ordered Mg₀.₂Cd₀.₈Se (space group I4̄, #82), Cd_Mg defect by DD-RSH-CAM (remark: further charges may be stable) => (0/+2) defect level above the top of the valence band 0.05 eV, (0/+2) defect level below the bottom of the conduction band 2.46 eV
B₂Ge₂O₈Sr (space group Pnma, #62), (0 0 1) surface, outermost layer SrO₃, subsurface 2 B, from the bulk band edges by DFT-r2SCAN => ionization potential 7.22 eV
zinc phosphorus triselenide (space group R3̄, #148), (101̄1) surface, outermost layer Se, subsurface Zn by r²SCAN+rVV10 => specific surface energy 0.32 J m⁻²
F₆Mn₂Zn (space group P4₂/mnm, #136), (1 1 0) surface, outermost layer 3 F, subsurface Zn₂Mn₄F₆, from the bulk band edges by r²SCAN+U => EA 3.75 eV